First-principles data

| Compound | Symmetry | Case | Theory | Remark | Result |
|---|---|---|---|---|---|
| bare Cu<sub>2</sub>O (111) substrate | - | Si atom (in SiH3; bonded to 3 H, and to 3 Cu of the surface) of reacted Si2H6 (split into SiH3 (on Cu and O) and SiH3 (on Cu)), coverage 0.81 × 10¹⁴ cm⁻² | r²SCAN+rVV10 | another termination may be more stable; the surface is metastable, as it has a lower form; includes a rearrangement of the slab; other products may be lower | shortest Si–H bond length 1.49 Å; maximum Si–H bond length 1.59 Å; length of the shortest bond from silicon to surface copper 2.27 Å; maximum Si–Cu bond distance to the substrate 2.40 Å; height h above the top non-H atom of the adsorbate-free slab 1.4 Å |
| titanium carbide | Fm-3m | S interstitial (S<sub>i</sub>), S on the C site with the host atom pushed off it, p(H<sub>2</sub>S) = p(H<sub>2</sub>) = 1 bar, assuming no compound formation | r²SCAN+rVV10 on rescaled r²SCAN geometries | not checked against measurements; the lowest interstitial has a host atom off its site, which may take a high barrier to reach; in the undisturbed crystal it would dissolve less, bind to vacancies much more strongly and perhaps move faster | log10 of the equilibrium concentration of dissolved S in atoms per host atom at 100 °C -44.2; log10 of the equilibrium concentration of dissolved S in atoms per host atom at 400 °C -25.3; log10 of the equilibrium concentration of dissolved S in atoms per host atom at 800 °C -16.4 |
| substitutional Al on Ni sites at the (111) twin boundary of MnP-type NiSi | - | area per solute atom of 1.14 nm² | RPBE | not checked against measurements; the cut leaves faces that lie above the crystal's plain ones | Rice-Wang change in cleavage work per impurity atom (negative when embrittling), impurity left in place on cleavage -0.49 eV |
| NH<sub>3</sub>* → NH<sub>2</sub>* + H* on Ir(211) precovered with 14.6 F/nm² | - | periodic surface cell of 1.09 square nanometres | RPBE//rev-vdW-DF2 | the layer has a lower arrangement that the search missed; the barrier may be too high, as the path starts above the reactants' lowest state; the surface itself rearranges; the layer rearranges into a higher form than its reference, and a lower one may exist | activation barrier relative to the adsorbed reactant 3.69 eV; transition-state energy referenced to the vapor-phase reactant 1.52 eV; E<sub>TS</sub>(covered) − E<sub>TS</sub>(clean), both relative to the gas phase 1.48 eV |
| formation of Mo(CH<sub>2</sub>CHCH<sub>2</sub>)<sub>3</sub>(N(CH<sub>3</sub>)<sub>2</sub>) and SiH<sub>3</sub>CH<sub>2</sub>CHCH<sub>2</sub> from Mo(CH<sub>2</sub>CHCH<sub>2</sub>)<sub>4</sub> and SiH<sub>3</sub>N(CH<sub>3</sub>)<sub>2</sub> by gas-phase ligand exchange | - | - | transition-state theory with Eckart tunneling on ωB97M-V//ωB97X-D3(BJ) | not checked against measurements; part of the path wasn't followed, so the barrier may be higher | log10 k at 100 °C (high-pressure limit, k in cm³ molecule⁻¹ s⁻¹) -44.3; log10 k at 200 °C (high-pressure limit, k in cm³ molecule⁻¹ s⁻¹) -38.3; log10 k at 300 °C (high-pressure limit, k in cm³ molecule⁻¹ s⁻¹) -34.4; log10 k at 400 °C (high-pressure limit, k in cm³ molecule⁻¹ s⁻¹) -31.6 |
| silicon | - | Ga-Au pair (Ga<sub>Si</sub>–Au<sub>Si</sub>), charge -2, atom: Si with 3 Si at 2.32 to 2.36 Å and 1 Au at 2.36 Å, 2.4 Å from the defect | r²SCAN ΔSCF | such values missed their lab check; one k-point can split like atoms by about 0.3 eV; the frozen core may make Si's shifts 10 to 20% too large | Si 2p core-level shift relative to the perfect crystal -1.18 eV; initial-state Si 2p binding-energy shift with respect to the pristine crystal -1.11 eV; final-state relaxation contribution to the Si 2p BE shift from the perfect-lattice value -0.07 eV |
| the reaction Ru(Me-amd)2(CO)2* → Ru(CH3NC(CH3)NCH2)(Me-amd)(CO)2* + H* on Ru(0001) precovered with 5.7 NH per nm² | - | 1.59 nm² cell, Me-amd: N,N'-dimethylacetamidinate | RPBE//rev-vdW-DF2 | - | transition-state energy referenced to the vapor-phase reactant 1.47 eV |
| amorphous In-Zn-O with In:Zn = 5:1 | - | In atom (bonded to 6 O; 3.97 Å from the defect) at interstitial H (charge -1; as H on metal; nearest metals In at 1.8 Å, In at 2.3 Å, In at 2.5 Å, In at 3.1 Å and In at 3.1 Å) | DFT-r2SCAN | such values missed their lab check, which had only other elements; a learned potential made the glass; usually not the lowest form at this charge; includes a lasting rearrangement of the glass | ¹¹⁵In nuclear quadrupole coupling constant (C_Q) 311 MHz; EFG asymmetry parameter η 0.55 |
| amorphous In-Ga-O with In:Ga = 1:5 | - | O atom (bonded to 1 In and 2 Ga at 1.83 to 2.07 Å), pristine structure from quench run 6 | LAK on r²SCAN geometries | such values missed their lab check; a learned potential made the glass | C_Q(¹⁷O) 4.22 MHz |
| hafnium oxide | Pca2<sub>1</sub> | H-Ta pair (H<sub>i</sub>–Ta<sub>Hf</sub>), charge -1, C1 symmetry, local vibrational mode: the 3rd highest of 3 | RPBE at r²SCAN's lattice | - | harmonic vibrational wavenumber 969 1/cm |
| Ir substituting for one Ti atom at a depth of 5.1 Å in Si/Ti-terminated Ti<sub>5</sub>Si<sub>3</sub>(0001) | - | - | rev-vdW-DF2 | - | Δz of Ir from the topmost clean-surface atoms (positive outward) -5.10 Å; off-centre displacement of the iridium atom 0.19 Å; shortest Ir–Si distance 2.50 Å; shortest Ir–Ti distance 3.03 Å; Bader charge on Ir -1.42 e; maximum host-atom displacement 0.14 Å |
| CH<sub>3</sub>* on Si-terminated IrSi(011) (b < a < c) at a preadsorbed Cl coverage of 8.9 nm⁻² | - | periodic surface cell of 1.57 square nanometres | RPBE//rev-vdW-DF2 | the same calculation in rev-vdW-DF2 missed its lab check on clean surfaces | adsorption energy, with more negative values meaning stronger binding -1.01 eV; E<sub>ads</sub> − E<sub>ads</sub>(clean surface), positive if weaker 1.29 eV |
| aqueous-phase hydrolysis of the Si-O linkage by H<sub>3</sub>O⁺ in the SiF<sub>3</sub>-OSiH<sub>3</sub> cluster representing SiO<sub>2</sub> | - | 1 further explicit water, etchant at 1 mol/L, associative path | ωB97M-V/SMD//B3LYP-D4 | this method missed its lab check; the change with temperature is unreliable; with so few waters the barrier may be far off | Δ‡G at 80 °C (greatest increase from the reactants or any preceding local minimum) 115.7 kJ/mol; log10(k<sub>Eyring</sub>/s⁻¹) per bond at 80 °C with 1 mol/L etchant -4.2; Δ‡G at 160 °C (greatest increase from the reactants or any preceding local minimum) 130.1 kJ/mol; log10(k<sub>Eyring</sub>/s⁻¹) per bond at 160 °C with 1 mol/L etchant -2.7 |
| polar orthorhombic Hf<sub>0.5</sub>Zr<sub>0.5</sub>O<sub>2</sub> (space group Pca2_1) with 6.25% of the cations replaced by La and 3.12% by W | - | zero stress, one Zr<sub>15</sub>Hf<sub>14</sub>La<sub>2</sub>WO<sub>64</sub> special quasirandom structure (SQS) | r²SCAN+rVV10 | - | average QTAIM atomic charge of La 2.15 e; average QTAIM atomic charge of Hf 2.73 e; average QTAIM atomic charge of Zr 2.69 e; average QTAIM atomic charge of W 3.13 e; average QTAIM atomic charge of O -1.34 e |
| reaction Al(CH3)* → Al* + CH3* on D023-ZrAl3(110) | - | - | non-spin-polarized r²SCAN+rVV10//rev-vdW-DF2 in VASP | the same calculation in rev-vdW-DF2 missed its lab check; these minima needn't be the lowest | E<sub>TS</sub> − E<sub>min</sub>, with min the local minimum just before the transition state 0.891 eV; reverse E<sub>a</sub> from the product-side minimum next to the TS 0.328 eV |
| the reactant complex of the gas-phase oxidative addition Pt(CH3)2(cod) + HBr → PtH(CH3)2(cod)Br | - | singlet; cod: 1,5-cyclooctadiene | PW6B95-D3(BJ)//ωB97X-D3(BJ) | not checked against measurements | enthalpy relative to the separated reactants at 298 K -29.8 kJ/mol |